## SmIr3B (Pm-3m)
r²SCAN results
near-Fermi-level density of states (DOS, window half-width ≈ 0.2 eV): 1.670 states/eV per atom
spin polarization near EF: 69.22 %
max. atomic spin moment ms: 5.047 Bohr magnetons

## Ta2VWN4 (P3m1), -1.2% biaxial strain in the (0001) plane
GGA-PBEsol results
near-Fermi-level density of states (DOS, window half-width ≈ 0.2 eV): 0.240 states/eV per atom
strain energy: 7.286 meV/atom
average in-plane stress (tensile positive): -9.755 GPa

## Ge2Ga2Te5 (P-3m1), +1% biaxial strain in the (0001) plane
r²SCAN+rVV10 results
near-Fermi-level density of states (DOS, window half-width ≈ 0.2 eV): 0.318 states/eV per atom
average in-plane stress (tensile positive): 0.900 GPa

## Ag4NiIn3 (P2/m)
r²SCAN results
near-Fermi-level density of states (DOS, window half-width ≈ 0.2 eV): 0.317 states/eV per atom

## NaUO4 (R-3m), +2.4% biaxial strain in the (0001) plane
r²SCAN+SOC results
near-Fermi-level density of states (DOS, window half-width ≈ 0.2 eV): 0.262 states/eV per atom
strain energy: 14.01 meV/atom
average in-plane stress (tensile positive): 6.708 GPa

## TaAg3 (Fm-3m)
HSE06 results
near-Fermi-level density of states (DOS, window half-width ≈ 0.2 eV): 0.331 states/eV per atom
average band velocity magnitude at EF: 5.394 10⁵ m/s
G_VRH: 36.14 GPa
Young's modulus E in the Hill approximation: 100.1 GPa
second-order elastic constant C11: 246.3 GPa
second-order elastic constant C12: 46.99 GPa

## Gd3O (P6322)
optPBE-vdW results
near-Fermi-level density of states (DOS, window half-width ≈ 0.2 eV): 1.458 states/eV per atom
spin polarization near EF: -57.05 %
max. atomic spin moment ms: 6.936 Bohr magnetons

## PdNiIn2Bi (P3m1), +2.25% biaxial strain in the (10-10) plane, other dimensions held
vdW-DF3-opt1 results
near-Fermi-level density of states (DOS, window half-width ≈ 0.2 eV): 0.528 states/eV per atom

## LuNi4Ga2Al (R-3m)
r²SCAN results
near-Fermi-level density of states (DOS, window half-width ≈ 0.2 eV): 0.452 states/eV per atom

## Ti2HfVN4 (R3m), +3% biaxial strain in the (0001) plane
LDA results
near-Fermi-level density of states (DOS, window half-width ≈ 0.2 eV): 0.525 states/eV per atom

## Ga3AlBSb5 (R3m)
TASK results
near-Fermi-level density of states (DOS, window half-width ≈ 0.2 eV): 0.028 states/eV per atom

## PtCo2CuAl4 (R-3m)
r²SCAN results
near-Fermi-level density of states (DOS, window half-width ≈ 0.2 eV): 0.286 states/eV per atom

## AsSb2Te4 (R-3m)
r²SCAN+rVV10 results
near-Fermi-level density of states (DOS, window half-width ≈ 0.2 eV): 0.504 states/eV per atom
second-order elastic constant C11: 44.47 GPa
second-order elastic constant C12: 54.33 GPa
second-order elastic constant C13: 23.38 GPa
second-order elastic constant C33: 35.65 GPa
second-order elastic constant C44: 3.63 GPa

## Zr3AlN (Cmcm), +0.8% biaxial strain in the (010) plane
GGA-PBEsol results
near-Fermi-level density of states (DOS, window half-width ≈ 0.2 eV): 0.616 states/eV per atom
strain energy: 1.695 meV/atom
average in-plane stress (tensile positive): 2.121 GPa

## CaPt3Si2 (P6/mmm)
r²SCAN+rVV10 results
near-Fermi-level density of states (DOS, window half-width ≈ 0.2 eV): 0.466 states/eV per atom

## V2Ru (I4/mmm)
HSE06 results
near-Fermi-level density of states (DOS, window half-width ≈ 0.2 eV): 0.549 states/eV per atom
average band velocity magnitude at EF: 5.066 10⁵ m/s

## Sr2Cu2Al (R-3m), +2.4% biaxial strain in the (0001) plane
HSEsol results
near-Fermi-level density of states (DOS, window half-width ≈ 0.2 eV): 0.518 states/eV per atom

## Ag2CuSn (Fm-3m), at 4 GPa
r²SCAN results
near-Fermi-level density of states (DOS, window half-width ≈ 0.2 eV): 0.215 states/eV per atom
average band velocity magnitude at EF: 12.40 10⁵ m/s

## CoZn6Pd (P4/mmm)
LDA results
near-Fermi-level density of states (DOS, window half-width ≈ 0.2 eV): 0.507 states/eV per atom

## Mn4AuSn5 (P4/mmm)
BEEF-vdW results
remark: doubtful
near-Fermi-level density of states (DOS, window half-width ≈ 0.2 eV): 0.687 states/eV per atom

## CrRu3Al2 (Cmmm)
GGA-PBEsol results
near-Fermi-level density of states (DOS, window half-width ≈ 0.2 eV): 0.750 states/eV per atom
spin polarization near EF: 42.82 %
max. atomic spin moment ms: 0.826 Bohr magnetons
magnetocrystalline anisotropy per atom (positive favours an easy axis over an easy plane): -0.013 meV/atom
uniaxial magnetocrystalline anisotropy constant Ku (positive for easy axis): -0.167 MJ/m³
orbital moment of the most magnetic element: 0.006 Bohr magnetons

## Nb2PdS4 (C2/m)
HSE06 results
near-Fermi-level density of states (DOS, window half-width ≈ 0.2 eV): 0.235 states/eV per atom

## nickeline (NiAs), +1.5% biaxial strain in the (10-10) plane
WC results
near-Fermi-level density of states (DOS, window half-width ≈ 0.2 eV): 0.573 states/eV per atom
average band velocity magnitude at EF: 5.462 10⁵ m/s
strain energy: 3.395 meV/atom
average in-plane stress (tensile positive): 2.789 GPa

## TiMo2TaSi4 (Pmm2), +2.4% biaxial strain in the (100) plane
GGA-PBEsol results
near-Fermi-level density of states (DOS, window half-width ≈ 0.2 eV): 0.494 states/eV per atom
average in-plane stress (tensile positive): 5.920 GPa

## Zn2InSb2 (P-3m1)
r²SCAN results
near-Fermi-level density of states (DOS, window half-width ≈ 0.2 eV): 0.321 states/eV per atom

## Ti2Ta5 (I4/mmm)
r²SCAN+rVV10 results
near-Fermi-level density of states (DOS, window half-width ≈ 0.2 eV): 1.588 states/eV per atom

## TaMoAuAl5 (Pmm2)
GGA-PBEsol results
near-Fermi-level density of states (DOS, window half-width ≈ 0.2 eV): 0.307 states/eV per atom

## Hf2InC MAX phase (P63/mmc)
GGA-PBEsol results
near-Fermi-level density of states (DOS, window half-width ≈ 0.2 eV): 0.251 states/eV per atom

## TiNiGe (P-62m), at 20 GPa
r²SCAN results
near-Fermi-level density of states (DOS, window half-width ≈ 0.2 eV): 0.553 states/eV per atom

## Ag4Al3 (I4mm), +2.4% biaxial strain in the (001) plane, other dimensions held
GGA-PBEsol results
remark: doubtful
near-Fermi-level density of states (DOS, window half-width ≈ 0.2 eV): 0.380 states/eV per atom

## TaPdTe4 (Cm), -0.5% biaxial strain in the (100) plane
LDA results
near-Fermi-level density of states (DOS, window half-width ≈ 0.2 eV): 0.564 states/eV per atom

## Sc3Li4 (I4/mmm)
BLYP results
near-Fermi-level density of states (DOS, window half-width ≈ 0.2 eV): 1.161 states/eV per atom